First-principles data

PBE0-D3(BJ) gives the gas-phase reaction Ta((CH3)3CN)(N(CH3)2)3 → TaH((CH3)3CN)(N(CH3)2)2 + CH3NCH2 an absolute value of the TS imaginary frequency of 145 cm-1, a dTS(C-H), breaking bond of 2.069 Å, a dTS(Ta-N), breaking bond of 2.394 Å and a length of the forming Ta-H bond in the transition state of 1.871 Å.
PBE0-D3(BJ) gives the gas-phase reaction Pb(NEt2)4 → Pb(NHEt)(NEt2)3 + C2H4 a magnitude of the imaginary frequency at the transition state of 1346 cm-1, a dTS(C-H), breaking bond of 1.626 Å, a dTS(N-C), breaking bond of 1.531 Å and a N-H distance of the forming bond at the TS of 1.181 Å.
PBE0-D3(BJ) gives the gas-phase reaction SiH3(NEt2) → SiH(NEt2) + H2 a magnitude of the imaginary frequency at the transition state of 1222 cm-1, a shortest Si-H distance in the transition state (breaking bond) of 1.524 Å, a longest Si-H distance in the transition state (breaking bond) of 1.685 Å and a transition-state H-H bond length (bond being formed) of 1.163 Å.
PBE0-D3(BJ) gives the gas-phase reaction Li(OEt) → LiH + MeCHO a magnitude of the imaginary frequency at the transition state of 128 cm-1, a dTS(C-H), breaking bond of 2.900 Å, a dTS(Li-O), breaking bond of 1.886 Å and a Li-H distance of the forming bond at the TS of 1.642 Å.
PBE0-D3(BJ) predicts that the gas-phase reaction Hf(N(CH3)2)4 → HfH(N(CH3)2)3 + CH3NCH2 has an absolute value of the TS imaginary frequency of 129 cm-1, a dTS(C-H), breaking bond of 2.206 Å, a dTS(Hf-N), breaking bond of 2.414 Å and a length of the forming Hf-H bond in the transition state of 1.934 Å.
PBE0-D3(BJ) gives the gas-phase reaction MoCpEt(CO)3 + NH3 → MoCp(NH2)(CO)3 + C2H6 a magnitude of the imaginary frequency at the transition state of 1478 cm-1, a dTS(N-H), breaking bond of 1.354 Å, a dTS(Mo-C), breaking bond of 2.362 Å, a C-H distance of the forming bond at the TS of 1.374 Å and a Mo-N distance of the forming bond at the TS of 2.174 Å.
PBE0-D3(BJ) gives the gas-phase reaction Al(iPr)3 + NH3 → Al(iPr)2(NH2) + C3H8 a magnitude of the imaginary frequency at the transition state of 1427 cm-1, a dTS(N-H), breaking bond of 1.304 Å, a dTS(Al-C), breaking bond of 2.179 Å, a C-H distance of the forming bond at the TS of 1.460 Å and an Al-N distance of the forming bond at the TS of 1.931 Å.
PBE0-D3(BJ) gives the gas-phase reaction AlH2(OtBu) → AlH + tBuOH a magnitude of the imaginary frequency at the transition state of 1521 cm-1, a dTS(Al-H), breaking bond of 1.725 Å, a dTS(Al-O), breaking bond of 1.830 Å and an O-H distance of the forming bond at the TS of 1.307 Å.
PBE0-D3(BJ) gives the gas-phase reaction SiH2Cl2 + HF → SiH2FCl + HCl a magnitude of the imaginary frequency at the transition state of 258 cm-1, a dTS(F-H), breaking bond of 1.018 Å, a dTS(Si-Cl), breaking bond of 2.339 Å, a Cl-H distance of the forming bond at the TS of 1.733 Å and a Si-F distance of the forming bond at the TS of 1.943 Å.
PBE0-D3(BJ) predicts that the gas-phase reaction SiHMe(OEt)2 → SiH2Me(OEt) + MeCHO has a magnitude of the imaginary frequency at the transition state of 452 cm-1, a dTS(C-H), breaking bond of 1.477 Å, a dTS(Si-O), breaking bond of 2.113 Å and a Si-H distance of the forming bond at the TS of 1.604 Å.
PBE0-D3(BJ) gives the gas-phase reaction AsH2(SMe) → AsH + MeSH a magnitude of the imaginary frequency at the transition state of 641 cm-1, a dTS(As-H), breaking bond of 2.067 Å, a dTS(As-S), breaking bond of 2.412 Å and a S-H distance of the forming bond at the TS of 1.404 Å.
PBE0-D3(BJ) gives the gas-phase reaction Pb(OiPr)2 → Pb(OH)(OiPr) + propene a magnitude of the imaginary frequency at the transition state of 1378 cm-1, a dTS(C-H), breaking bond of 1.583 Å, a dTS(O-C), breaking bond of 1.653 Å and an O-H distance of the forming bond at the TS of 1.119 Å.
PBE0-D3(BJ) gives the gas-phase reaction Ti(CH3CH(CH3)O)4 → TiH(CH3CH(CH3)O)3 + CH3C(CH3)O an absolute value of the TS imaginary frequency of 119 cm-1, a dTS(C-H), breaking bond of 2.106 Å, a dTS(Ti-O), breaking bond of 2.282 Å and a length of the forming Ti-H bond in the transition state of 1.753 Å.
PBE0-D3(BJ) predicts that the gas-phase reaction B(NEt2)3 + NH3 → B(NH2)(NEt2)2 + HNEt2 has a magnitude of the imaginary frequency at the transition state of 1428 cm-1, a dTS(N-H), breaking bond of 1.251 Å, a dTS(B-N), breaking bond of 1.661 Å, a N-H distance of the forming bond at the TS of 1.341 Å and a B-N distance of the forming bond at the TS of 1.641 Å.
PBE0-D3(BJ) gives the gas-phase reaction SiH3(tBu) → SiH4 + Me2C=CH2 a magnitude of the imaginary frequency at the transition state of 904 cm-1, a dTS(C-H), breaking bond of 1.720 Å, a dTS(Si-C), breaking bond of 2.218 Å and a Si-H distance of the forming bond at the TS of 1.628 Å.
PBE0-D3(BJ) predicts that the gas-phase reaction SiF3(StBu) → SiF3(SH) + Me2C=CH2 has a magnitude of the imaginary frequency at the transition state of 678 cm-1, a dTS(C-H), breaking bond of 1.172 Å, a dTS(S-C), breaking bond of 3.034 Å and a S-H distance of the forming bond at the TS of 2.108 Å.
PBE0-D3(BJ) gives the gas-phase reaction Ge(OMe)4 → GeH(OMe)3 + HCHO a magnitude of the imaginary frequency at the transition state of 535 cm-1, a dTS(C-H), breaking bond of 1.429 Å, a dTS(Ge-O), breaking bond of 2.234 Å and a Ge-H distance of the forming bond at the TS of 1.671 Å.
PBE0-D3(BJ) gives the gas-phase reaction SnH3(vinyl) → SnH2 + C2H4 a magnitude of the imaginary frequency at the transition state of 1096 cm-1, a dTS(Sn-H), breaking bond of 1.853 Å, a dTS(Sn-C), breaking bond of 2.171 Å and a C-H distance of the forming bond at the TS of 1.641 Å.
PBE0-D3(BJ) predicts that the gas-phase reaction GeH3(OEt) → GeH3(OH) + C2H4 has a magnitude of the imaginary frequency at the transition state of 1880 cm-1, a dTS(C-H), breaking bond of 1.422 Å, a dTS(O-C), breaking bond of 1.846 Å and an O-H distance of the forming bond at the TS of 1.235 Å.
PBE0-D3(BJ) gives the gas-phase reaction HfCp2Cl2 + H2O → HfCpCl2(OH) + CpH a magnitude of the imaginary frequency at the transition state of 1091 cm-1, a dTS(O-H), breaking bond of 1.301 Å, a dTS(Hf-C), breaking bond of 3.718 Å, a C-H distance of the forming bond at the TS of 1.344 Å and a Hf-O distance of the forming bond at the TS of 2.064 Å.
PBE0-D3(BJ) predicts that the gas-phase reaction GaMe3 + NH3 → GaMe2(NH2) + CH4 has a magnitude of the imaginary frequency at the transition state of 1495 cm-1, a dTS(N-H), breaking bond of 1.332 Å, a dTS(Ga-C), breaking bond of 2.266 Å, a C-H distance of the forming bond at the TS of 1.415 Å and a Ga-N distance of the forming bond at the TS of 1.996 Å.